Simulation summary

transition-state theory on RPBE//r2SCAN+rVV10 predicts that the reaction OH* → O* + H* (decomposition of an adsorbed fragment; the group's H moves to a surface N atom that is three or more bonds from its site, and its O atom bonds to a surface Al atom that is two bonds from its site) at two bonded surface atoms (Al-OH and N-H) on (101̄0) face of AlN, otherwise bare (periodic cell with a 1.23 nm² cross section) (remark: r2SCAN+rVV10 missed its lab check on barriers) has a decimal log of the per-second rate constant for surmounting the reaction barrier at 1100 °C of 7.9, a decimal log of the per-second rate constant for surmounting the reaction barrier at 1350 °C of 8.6 and a decimal log of the per-second rate constant for surmounting the reaction barrier at 1600 °C of 9.1.
rev-vdW-DF2 predicts that the cyclo[CH₂CH₂CH₂CH₂CHCH] surface species on iridium (100) has a ΔZPVE on adsorption of -0.07 eV, a q_Bader(ads) of 0.01 e, an adsorption-induced work function change at a coverage of one adsorbate per 1.19 nm² of -0.97 eV and a largest harmonic frequency of the adsorbed species of 3002 cm-1.
RPBE//rev-vdW-DF2 predicts that the reaction MoO2Cl2* + Si* → MoO2Cl* + SiCl* on Si-terminated Mo3Si(110) precovered with 11.8 O per nm² (simulation cell of 1.35 nm² in the surface plane) (remark: this method puts whole depositions too far uphill; the surface itself rearranges; the layer rearranges into a higher form than its reference, and a lower one may exist; it may split as it lands; an adsorbed state may be short-lived; the layer has a lower arrangement that the search missed) has a Δ_rE for separately adsorbed species of -1.04 eV.
ωB97X-D3(BJ) gives the gas-phase ligand exchange SiCl3CH3 + Al(CH3)3 → SiCl2(CH3)2 + Al(CH3)2Cl a ΔS of reaction at 1 bar and 298 K of 5.6 J/(mol K) and a ZPE contribution to the enthalpy of reaction of 4.7 kJ/mol.
r2SCAN predicts that Si diffusion along the Σ7 (321)[-111] symmetric tilt grain boundary in bcc W (remark: this method missed its lab check) has a segregation energy relative to the most stable site in bulk W (negative = favourable) of -1.31 eV.
r2SCAN+rVV10 predicts that W(NtBu)2(NMe2)2 adsorbed on hydroxylated wurtzite ZnO(0001), with 5.6 bridging OH per nm² (molecularly adsorbed at 0.69 per nm²) (remark: the slab has an unscreened polarization field; a bond of the surface opens) has a surface deformation energy of 3.65 eV, a molecular deformation energy on adsorption of 3.44 eV, an interaction energy (E_int) of the distorted fragments, adsorbate and surface of -9.71 eV and an adsorption energy contribution from nonlocal vdW correlation of -1.20 eV.
PBEsol predicts that diffusion of the pair of substitutional C and a vacancy on N sites along the (10-12) twin boundary in WC-type TaN (remark: not checked against measurements) has a defect segregation energy with respect to bulk TaN (negative = bound) of -1.58 eV.
ωB97X-D3(BJ) predicts that gaseous RhF4I2 (remark: a species has a lower, rearranged form) has a μ of 0.02 D.
HSE06 on r2SCAN+rVV10 geometries predicts that the (010) 180° domain wall in orthorhombic Pca21 HfO₂ (tetragonal distortion pattern preserved, polar layers aligned, strain perpendicular to the polar axis of 0% along a and +1.5% along b) (remark: not checked against measurements) has a calculated band-gap energy (of a single domain, on the supercell's k-mesh) of 6.1 eV, a calculated band-gap energy (with the walls, on the supercell's k-mesh) of 6.0 eV, a valence band maximum referenced to the monodomain VBM of 0.16 eV and a conduction-band edge shift relative to a single domain of 0.02 eV.
r2SCAN gives an O atom (bonded to 4 Zn; 3.59 Å from the defect) at an O vacancy (charge 0; the missing O was bonded to 1 Ga and 3 Zn; nearest metals Zn at 1.2 Å, Ga at 1.9 Å, Zn at 2.3 Å, Zn at 2.6 Å and Zn at 3.6 Å) in amorphous In-Ga-Zn oxide (In:Ga:Zn = 2:1:2) (remark: such values missed their lab check; a learned potential made the glass) a C_Q(¹⁷O) of -1.91 MHz and an asymmetry η_Q of the quadrupole coupling tensor of 0.65.
LAK ΔSCF on r2SCAN geometries predicts that a Ga atom (with a share of the trapped electrons; neighbours O at 1.89, 1.92 and 2.00 Å; nearest metal Zn at 2.60 Å; 1.37 Å from the defect) at an O vacancy holding one H (charge -1; as H on metal; the missing O was bonded to 2 Ga and 1 Zn; nearest metals Ga at 1.4 Å, Zn at 1.9 Å, Ga at 2.3 Å, Ga at 3.0 Å and Zn at 3.4 Å) in glassy InGaZnO₄ (remark: not checked against measurements; a learned potential made the glass; it may ionize in a larger cell; metals trap two of the electrons, and in HSE06 such forms are almost never as stable as charge +1; without the cell's charged background, about 0.2 eV higher per unit of positive charge) has a Ga 2p core-level shift (CLS) from the mean Ga binding energy in the pristine film of -1.01 eV.
PBEsol predicts that polar orthorhombic (Pca21) Hf0.5Zr0.5O2 with S on 6.25% of the anion sites (stress-free, one quasi-random Hf16Zr16O60S4 cell, uniform polarization reversal with the polar and spacer layers swapping roles) (remark: not checked against measurements) has a polarization switching barrier of 138.8 meV per formula unit, a relative energy of the reversed state (initial state = 0, dopants not redistributed) of 79.6 meV per formula unit and a spontaneous polarization P_s (half the switched charge along c) of 60.6 μC/cm².